Calculated properties

compound  symmetry  case  theory  CBM depth below vacuum [eV]
orthorhombic Br₂Pb  Cmce  free-standing 2D crystal, thickness of 2 layers  rev-vdW-DF2  4.47
Sb₂Se₃  -  free-standing 2D crystal  r2SCAN  4.61